Crystal	Symmetry	Case	Functional	Remark	Result
tetragonal ordered Cd0.8Hg0.2Se0.2Te0.8	#82	phosphorus incorporated on the tellurium sublattice, 1-in-12 replacement	HSE06	-	theoretical largest E_g near the Fermi energy 1.137 eV; theoretical energy gap between occupied and unoccupied states 0.000 eV
orthorhombic SrNiGe2(001) slab	#63	d_slab = 4.2 Å	r2SCAN	-	γ_surf 0.94 J m⁻²
monoclinic Pd2NiAg3Sn2	#6	platinum incorporated on the palladium sublattice (site 2 of 2), 1-in-8 replacement	PBEsol	-	substitutional energy 0.19 eV
trigonal Bi2Sb4Se3Te6	#156	neutral bismuth-site vacancy (next to 3 Se and 3 Te), supercell size: 45 atoms, reference: pure elements	PBEsol	doubtful: it includes the strain energy of another functional's geometry	defect formation energy 2.29 eV